## orthorhombic InCs₃O₃ (Cmce)
HSE06 hybrid DFT results
calculated direct gap Eg^dir: 3.74 eV
density: 5.32 g cm⁻³
ΔE vs. competing phases: 39 meV/atom

## orthorhombic ZrZn₂K₂S₅ (Cmcm)
HSE06 hybrid DFT results
calculated direct gap Eg^dir: 1.59 eV
calculated band gap with SOC: 1.56 eV

## cubic SnLu₂S₄ (Fd3̄m)
HSE06 hybrid DFT results
calculated direct gap Eg^dir: 2.05 eV

## LaBO3 (Pnma)
HSE06 hybrid DFT results
calculated direct gap Eg^dir: 6.70 eV
calculated band gap with SOC: 6.67 eV
density: 5.31 g cm⁻³
ΔE vs. competing phases: -62 meV/atom
measured: LaBO3 (high-temperature monoclinic, P21/m): density = 5.06 g/cm³ (directly measured density)